First-principles data

At the PET-OMat-S (machine-learned potential) level, W2As3 in C2/m shows an atomic volume of 17.8 Å^3/atom.